Simulation summary

Formula	Symmetry	Case	Functional	Remark	Result	lab value
rubidium indium molybdate	#164	-	hybrid DFT (HSE06)	-	formation energy per atom -1.98 eV/atom	-
VRb2Cl3F	#71	-	DFT-PBEsol	not the ground state; without LO-TO splitting	highest phonon wavenumber at q = 0 (without LO–TO splitting) 339 cm-1	-
Ga5Al3Sb4As4	Amm2	+1.5% uniaxial strain along [100]	B1WC	-	theoretical minimum direct band gap 0.857 eV	-
Al2Au2S3Se	#5	-	DFT-PBEsol	-	electron effective mass 0.27 m_0	-
NbS2F2	#2	at 4 GPa	PBEsol+DMFT	-	largest screened d-shell local moment in the paramagnetic phase 0.000 μ_B; max. d-shell μ_inst 1.461 μ_B	-
GaIn3Sb4	#115	-	DFT-PBEsol	-	bulk modulus 44 GPa	-
ScZn2SbSO5	P1	-	DFT (r2SCAN)	-	atomic volume 12.5 Å³ per atom	-
AuSnSb2	Cmmm	at 2 GPa	hybrid DFT (HSE06)	without LO-TO splitting	highest phonon wavenumber at q = 0 (without LO–TO splitting) 142 cm-1	-
AlGaTeSSe	#1	-	DFT (LDA)	-	electron effective mass 0.29 m_0	-
Ca6SiGeO2	#44	-	hybrid DFT (HSE06)	-	atomic volume 20.9 Å³ per atom	-
ReBa2H7	#8	+0.8% biaxial strain in the (001) plane	DFT-PBEsol	without LO-TO splitting	highest phonon wavenumber at q = 0 (without LO–TO splitting) 1992 cm-1	-
Bi2Ca2Sr2S	#139	-3% uniaxial strain along [001]	evGW0@r2SCAN	-	theoretical band gap Eg 1.29 eV	-
copper dialuminide	#11	-	rVV10	-	mean density of states in a window of roughly ±0.2 eV centred on EF 0.304 states/eV per atom	-
Zn2Sn2SbP3	C2	-	hybrid DFT (HSE06)	-	atomic volume 24.8 Å³ per atom	-
AlGa2P2Sb	#119	-	DFT-PBEsol	-	electron effective mass 0.10 m_0	-
Hg3Cd2S3Se2	#44	-	DFT-PBEsol	-	formation energy per atom -0.36 eV/atom	-
SbAl2B2As5	#160	-	hybrid DFT (HSE06)	-	atomic volume 20.4 Å³ per atom	-
GaAgPdHf	#216	-	DFT (r2SCAN)	-	mean density of states in a window of roughly ±0.2 eV centred on EF 0.338 states/eV per atom; average band velocity magnitude at EF 5.777 10⁵ m/s; intraband plasma frequency ωp (isotropic average) 4.299 eV; direction-averaged ρλ 16.19 10⁻¹⁶ Ω m²	-
Al3GaAs4	#215	-	SCAN+rVV10	-	atomic volume 22.7 Å³ per atom	-
Sm2O2S	P-3m1	-	DFT-PBEsol	-	net magnetization 2.00 μ_B/atom	-
tetrapalladium sulfide	#114	+3.6% uniaxial strain along [100]	r2SCAN+SOC	-	mean density of states in a window of roughly ±0.2 eV centred on EF 0.532 states/eV per atom; strain energy 7.648 meV atom⁻¹; tension-positive uniaxial stress 4.594 GPa	-
Pb6Se2S3	#5	-	DFT (r2SCAN)	-	atomic volume 28.9 Å³ per atom	-
LaCaSi2	#38	-	HSE12	-	atomic volume 24.6 Å³ per atom	-
SrLiNaBr4	#8	at 2 GPa	PET-OMAD-S (machine-learned potential)	without LO-TO splitting	highest phonon wavenumber at q = 0 (without LO–TO splitting) 266 cm-1	-
Pd2VTaSi4	#123	-	DFT (LDA)	-	theoretical band gap Eg 0.00 eV	-
CdMgS2	#160	-0.75% biaxial strain in the (0001) plane	PBEsol on HSE06 bands + SOC	-	300 K electron mobility averaged over x, y and z 283.2 cm² V⁻¹ s⁻¹; average in-plane electron mobility at 300 K (strain plane) 282.8 cm² V⁻¹ s⁻¹; electron mobility perpendicular to the strained plane at 300 K 284.0 cm² V⁻¹ s⁻¹; hole mobility μh at 300 K (averaged over directions) 19.77 cm² V⁻¹ s⁻¹; ⟨μh⟩ in the strained plane (300 K) 26.89 cm² V⁻¹ s⁻¹; hole drift mobility perpendicular to the plane of strain (T = 300 K) 5.533 cm² V⁻¹ s⁻¹	-
2H-tantalum diselenide	#194	+3.38% shear strain between [1-100] and [0001]	HSE06+D3(BJ)	-	theoretical band gap Eg 0.00 eV	unstrained TaSe2 (2H, P63/mmc): band gap = 0 eV (a metal, no gap)
AlGa2BN4	#156	-	DFT-PBEsol	-	transverse sound velocity vt of the polycrystalline aggregate 3.912 km/s; elastic-constant Debye temperature TD 611.0 K	-
IrCo5	#12	-	DFT-PBEsol	without LO-TO splitting	highest phonon wavenumber at q = 0 (without LO–TO splitting) 292 cm-1	-
ZnLiRbF6	#149	on the lattice of RbLiHgF6	MS2	-	mean density of states in a window of roughly ±0.2 eV centred on EF 1.182 states/eV per atom	-
Al3InSb4	#8	-	PBE0+SOC	-	atomic volume 30.6 Å³ per atom	-
Pt2Si	I4/mmm	-	PET-OMAD-S (machine-learned potential)	without LO-TO splitting	highest phonon wavenumber at q = 0 (without LO–TO splitting) 320 cm-1	-